Simulation summary

DFT (PBEsol) run on Ta3NbC [P-1], neutral Ta vacancy (site 2 of 3), 30-atom cell, from the pure elements finished: formation enthalpy = 4.43 eV
DFT (PBEsol) run on Zr3IrN [#63], neutral V_Zr (14-fold site), 30-atom cell, chemical potentials of the pure elements finished: formation enthalpy = 4.23 eV